DFT results

Within HSEsol, Al3Ga2As3Sb2 (space group #160) is found to have a calculated bandgap of 0.51 eV.
Within PET-OMat-S (machine-learned potential), Sr2MnCoO6 (strontium manganese cobalt oxide) (space group #123) is found to have a Voigt–Reuss–Hill shear modulus of 70.06 GPa, a VRH-averaged elastic modulus E of 176.3 GPa, an elastic modulus C11 of 193.7 GPa, an elastic modulus C12 of 90.82 GPa, an elastic modulus C13 of 87.79 GPa and an elastic modulus C33 of 176.6 GPa.